DFT results

At the r²SCAN+rVV10 level, Ti₂TeSe₃ (Pm) shows a wavelength of the dip in R(λ) of 520 nm and a reflectance at the local minimum of the reflection spectrum of 30 %. According to r²SCAN, the silver cadmium fluoride Ag₆CdF₁₂ (R3̄) has a dNN(Ag–F) of 2.15 Å and a dNN(Cd–F) of 2.20 Å. According to r²SCAN, Na2LiInP2 (Ibam) has a me* (DOS) of 0.68 m0, an effective conduction band density of states (300 K) of 1.4e+19 cm^-3, an energy offset of the second conduction band from the first of 0.73 eV, an effective hole mass of 0.76 m0, a DOS effective mass m*_DOS (holes) of 0.93 m0 and a Nv at 300 K of 2.2e+19 cm^-3. At the r²SCAN level, BaMn2N3 (Cmcm) shows a formation enthalpy of -0.6 eV/atom.